DFT results

| formula | system | method | remark | binding energy of the W 4f7/2 photoemission line (zero at the Fermi level, calibrated using one measured line) [eV] | W 4f7/2 chemical shift referenced to the substrate's own W 4f7/2 line [eV] | W 4f7/2 CLS in the initial-state approximation, relative to the substrate peak [eV] | final-state term of ΔE_B(W 4f7/2) relative to the substrate peak [eV] |
|---|---|---|---|---|---|---|---|
| bare W(110) | surface W atom (bonded to 10 W, and to N of the adsorbate; 0.2 Å above the adsorbate-free surface's top heavy atom; one of 3 alike) beside intact adsorbed Ti(NMe2)4, coverage 0.88 per nm² | r²SCAN ΔSCF on r²SCAN+rVV10 geometries | its lab check passed, but had no case like this; at best metastable, as a reacted form is lower | 31.29 | -0.10 | -0.02 | -0.08 |